chromium nitride in Cmcm, #63
functional: r2SCAN
mean Bader charge (Cr): 1.56 e
mean Bader charge (N): -1.56 e

HoPd2Sn in Fm-3m
functional: r2SCAN
electrons per atom (filled shells, Ho 5d): 2.1
band centre from the Fermi level (filled shells, Ho 5d): -2.98 eV
electrons per atom (filled shells, Pd 4d): 9.3
band centre from the Fermi level (filled shells, Pd 4d): -3.30 eV
electrons per atom (filled shells, Sn 5s): 1.3
band centre from the Fermi level (filled shells, Sn 5s): -7.96 eV